{"compound": "Ba₂CuNbO₆", "space_group": "Fm3̄m", "method": "HSE06", "E_g^HSE06 [eV]": 2.01}
{"compound": "K₂NaS₃Sb", "space_group": "Cc", "method": "r2SCAN", "cell volume per atom [Å³ per atom]": 28.2}
{"compound": "IK₃P₂Pd", "space_group": "Cmmm", "method": "r2SCAN+rVV10", "crystallographic density D_x [g/cm3]": 3.28, "E_compound − E_competing phases [meV atom⁻¹]": 48, "cohesion energy [eV/atom]": 3.13}
{"compound": "K4PdSe5", "space_group": "Pmma", "method": "r2SCAN+rVV10", "E_form [eV/atom]": -0.97}
{"compound": "LiZnAl3P4", "space_group": "P-43m", "method": "r2SCANh", "cell volume per atom [Å³ per atom]": 18.8}
{"compound": "Cs2ZnBrF3", "space_group": "Pnma", "method": "r2SCAN+rVV10", "cell volume per atom [Å³ per atom]": 25.1}
{"compound": "Mg2Mn3O8", "space_group": "R-3m", "method": "r2SCAN+U", "remark": "the magnetic order is undecided", "net magnetic moment μ [μB/atom]": 0.69}
{"compound": "LiSSbSe", "space_group": "Cc", "method": "HSE06", "cell volume per atom [Å³ per atom]": 24.2}
{"compound": "TlCrSe2", "space_group": "P63/mmc", "method": "BEEF-vdW", "remark": "the magnetic order is undecided", "net magnetic moment μ [μB/atom]": 0.75}
{"compound": "Ba₂NaO₆Pu", "space_group": "P2₁/c", "method": "r2SCAN", "lightest principal electron mass [m₀]": 18.77, "electron DOS mass [m₀]": 18.81, "CB to CB+1 separation ΔE at the CBM k-point [eV]": 0.07, "smallest splitting between the lowest and next conduction bands near the conduction band minimum [eV]": 0.00, "effective hole mass m_h* along the direction of smallest mass [m₀]": 4.44, "effective hole mass m_h* along the direction of largest mass [m₀]": 32.61}
{"compound": "AuSiU", "space_group": "P6̄m2", "method": "PBE", "maximum local magnetic moment [μB]": 2.22, "saturation magnetization [T]": 0.00, "abs((N_↑ − N_↓)/(N_↑ + N_↓)) at E_F [%]": 0.0, "min(E_non-FM) − E_FM [meV per magnetic atom]": -44}
{"compound": "Ca2Al2O5", "space_group": "Ima2", "method": "diffusion Monte Carlo on cohesion (with LDA's fixed nodes)", "diffusion Monte Carlo cohesive energy [eV/atom]": 6.08}
{"compound": "TlCu2Br3", "space_group": "Cmcm", "method": "HSE06", "calculated direct band gap [eV]": 3.31}
{"compound": "CuS₆Ta₃", "space_group": "P6₃22", "method": "r2SCAN", "crystallographic density D_x [g/cm3]": 7.45, "E_compound − E_competing phases [meV atom⁻¹]": 6, "cohesion energy [eV/atom]": 5.66, "total density of states (TDOS) at E_F [per eV per atom]": 0.50}
{"compound": "AsBa₆HPb₂", "space_group": "Fm3̄m", "method": "r2SCAN+rVV10", "cell volume per atom [Å³ per atom]": 39.6}
{"compound": "double perovskite Cl₆Cs₂NaSm", "method": "r2SCAN+rVV10", "E_form [eV/atom]": -2.52}
{"compound": "PdI2Br", "space_group": "Fddd", "method": "r2SCAN+rVV10", "cell volume per atom [Å³ per atom]": 29.6}
{"compound": "I₂NbO", "space_group": "C2", "method": "rev-vdW-DF2", "E_form [eV/atom]": -1.36}
{"compound": "H₆LiMgNi₂", "space_group": "Fm3̄m", "method": "r2SCAN", "crystallographic density D_x [g/cm3]": 3.69, "E_compound − E_competing phases [meV atom⁻¹]": -12, "cohesion energy [eV/atom]": 2.93, "total density of states (TDOS) at E_F [per eV per atom]": 0.14}
{"compound": "Au₅BrS₂", "space_group": "Cmme", "method": "HSE06", "calculated direct band gap [eV]": 1.82}
{"compound": "RbAuI2Br", "space_group": "C2/m", "method": "r2SCAN+rVV10", "net magnetic moment μ [μB/atom]": 0.00}
{"compound": "AgFO₂Ti", "space_group": "I2₁2₁2₁", "method": "HSE06+D3", "calculated E_g [eV]": 3.09}
{"compound": "Lu2CuTiO6", "space_group": "Pmc21", "method": "r2SCAN+U", "calculated direct band gap [eV]": 1.54}
{"compound": "P₂S₅SeSn", "space_group": "P1", "method": "HSE06+D3", "calculated E_g [eV]": 2.04}